Simulation summary

Compound & System & Theory & Remark & Result \\
\hline
gaseous Nb((CH3)3CN)(CH3NCH2)(N(CH3)2)2 & - & ωB97M-V//ωB97X-D3(BJ) & - & lowest-energy spin multiplicity 2 \\
gaseous CH2SH⁻ & anion of: sulfanylmethyl radical & ωB97M-V//ωB97X-D3(BJ) & - & multiplicity of the most stable spin state 1 \\
gaseous Ru(CO)(PF3) & name: carbonyl(trifluorophosphine)ruthenium & ωB97M-V//ωB97X-D3(BJ) & a ground state's spin is unsure & multiplicity of the most stable spin state 1 \\
gaseous TeBr⁺ & cation of: tellurium monobromide & ωB97M-V//ωB97X-D3(BJ) & - & multiplicity of the most stable spin state 3 \\
gaseous Ir(EtCp)(CO) & name: carbonyl(ethylcyclopentadienyl)iridium & ωB97M-V//ωB97X-D3(BJ) & a ground state's spin is unsure & multiplicity of the most stable spin state 3 \\
gaseous Ni(CH3N(CH3)CH2C(CH3)O)(dmap) & dmap: 1-dimethylamino-2-propoxide & ωB97M-V//ωB97X-D3(BJ) & - & lowest-energy spin multiplicity 2 \\
gaseous Ag(iPr-fmd) & iPr-fmd: N,N'-diisopropylformamidinato & ωB97M-V//PBE0-D3(BJ) & - & multiplicity (2S + 1) of the ground state 1 \\
gaseous Ge(CF3)⁻ & anion of: (trifluoromethyl)germanium & ωB97M-V//ωB97X-D3(BJ) & - & multiplicity of the most stable spin state 3 \\